First-principles data

BiCu2F8Li [I422, No. 97] by DFT-r2SCAN => ρ 5.61 g/cc, E_hull (compound itself excluded from the hull) 29 meV per atom, crystal binding energy relative to isolated atoms 3.84 eV/atom